Simulation summary

G0W0@ωB97X-D3(BJ)//ωB97X-D3(BJ) run on gaseous Fe(CO)(NO), name: carbonyl(nitrosyl)iron (remark: not checked against measurements; spin-contaminated) finished: binding energy of the occupied level numbered 19 from the HOMO, degenerate sets counted once = 22.0 eV, binding energy of the occupied level numbered 20 from the HOMO, degenerate sets counted once = 33.8 eV, binding energy of the occupied level numbered 21 from the HOMO, degenerate sets counted once = 35.1 eV
G0W0@ωB97X-D3(BJ)//ωB97X-D3(BJ) run on gaseous Ru(tBu-dad), name: (1,4-di-tert-butyl-1,4-diazabutadiene)ruthenium (remark: not checked against measurements; a ground state's spin is unsure) finished: binding energy of the occupied level numbered 19 from the HOMO, degenerate sets counted once = 13.0 eV, binding energy of the occupied level numbered 20 from the HOMO, degenerate sets counted once = 13.1 eV, binding energy of the occupied level numbered 21 from the HOMO, degenerate sets counted once = 13.9 eV, binding energy of the occupied level numbered 22 from the HOMO, degenerate sets counted once = 14.4 eV, binding energy of the occupied level numbered 23 from the HOMO, degenerate sets counted once = 14.8 eV, binding energy of the occupied level numbered 24 from the HOMO, degenerate sets counted once = 15.3 eV
G0W0@ωB97X-D3(BJ)//ωB97X-D3(BJ) run on gaseous TiCl3(NEt2), name: trichloro(diethylamido)titanium (remark: not checked against measurements) finished: binding energy of the occupied level numbered 19 from the HOMO, degenerate sets counted once = 23.6 eV, binding energy of the occupied level numbered 20 from the HOMO, degenerate sets counted once = 24.2 eV, binding energy of the occupied level numbered 21 from the HOMO, degenerate sets counted once = 24.3 eV, binding energy of the occupied level numbered 22 from the HOMO, degenerate sets counted once = 24.9 eV, binding energy of the occupied level numbered 23 from the HOMO, degenerate sets counted once = 28.3 eV